Q: What does PET-OMAD-S (machine-learned potential) give for a neutral Te-on-Ge antisite in α-GeTe [R3m] (under -1.6% of biaxial strain in the (0001) plane, 32-atom cell, Te-rich)?
A: The formation energy is 0.4 eV.

Q: What does SevenNet-0 (machine-learned potential) give for neutral Srᵢ in SrC₂-II (24-atom cell, Sr-rich)?
A: The formation energy is 1.6 eV.

Task: estimate the AM05 result for neutral Va_{Cr} in rhombohedral Cr1 Na1 Se2 [R3̄m, #166] (28-atom cell, from the pure elements) (remark: doubtful: it includes the strain energy of another functional's geometry).
Answer: formation energy 2.5 eV

Task: estimate the PW91 result for neutral Va_{Si} (next to 4 Co and 6 Si) in orthorhombic Co3 Pd1 Si8 [Cmmm, #65] (24-atom cell, from the pure elements) (remark: doubtful: it includes the strain energy of another functional's geometry).
Answer: formation energy 2.1 eV

Q: What does GGA-PBE give for neutral Oᵢ in ilmenite-type CdSnO₃ (40-atom cell, from the pure elements) (remark: doubtful: it includes the strain energy of another functional's geometry)?
A: The formation energy is 2.3 eV.

Task: estimate the GGA-PBEsol result for neutral Si_{Sn} in orthorhombic Mg2 N4 Si1 Sn1 [Ama2, #40] (32-atom cell, from the pure elements).
Answer: formation energy -2.5 eV

Q: What does PET-OMat-S (machine-learned potential) give for a neutral Ta vacancy (site 2 of 2) in Ta3NbSi4C8 [I-4m2] (32-atom cell, from the pure elements)?
A: The formation energy is 2.8 eV.

Task: estimate the SevenNet-l3i5 (machine-learned potential) result for neutral Va_{Si} (site 3 of 4) in monoclinic Ge5 Si4 Sn1 [Cm, #8] (30-atom cell, from the pure elements).
Answer: formation energy 1.9 eV

Task: estimate the SevenNet-l3i5 (machine-learned potential) result for a neutral As interstitial in GaAlPAs [Pmm2] (32-atom cell, from the pure elements).
Answer: formation energy 2.6 eV

Q: What does MACE-MPA-0 (machine-learned potential) give for neutral Pt_{Sc} in L12 ScPt₃ [Pm3̄m, #221] (32-atom cell, Pt-rich)?
A: The formation energy is 0.2 eV.

Task: estimate the GGA-PBE result for neutral Snᵢ in rhombohedral Ge3 Si4 Sn1 [R3m, #160] (32-atom cell, from the pure elements).
Answer: formation energy 3.4 eV

Task: estimate the GGA-PBEsol result for neutral Va_{Pt} in cubic Al1 Mo6 Pt1 [Pm3̄, #200] (32-atom cell, from the pure elements).
Answer: formation energy 4.4 eV

Task: estimate the PET-OMat-S (machine-learned potential) result for neutral Va_{Se} in CdI2-type PtSe₂ (under -2% of biaxial strain in the (0001) plane, 27-atom cell, Pt-rich) (remark: doubtful: it includes the strain energy of another functional's geometry).
Answer: formation energy 1.0 eV

Task: estimate the PET-OMAD-S+D3(BJ) (machine-learned potential) result for neutral Hᵢ in rhombohedral C2 Hf1 Si1 [R3m, #160] (28-atom cell, from the pure elements).
Answer: formation energy -0.4 eV

Task: estimate the MACE-MPA-0 (machine-learned potential) result for neutral Va_{Ge} in tetragonal Ge1 Si9 [I4̄m2, #119] (50-atom cell, Ge-rich).
Answer: formation energy 2.5 eV

Q: What does r²SCAN+D3(BJ) give for neutral Va_{As} in tetragonal As4 Ge1 Si1 Zn2 [I4̄, #82] (40-atom cell, from the pure elements) (remark: doubtful)?
A: The formation energy is 2.7 eV.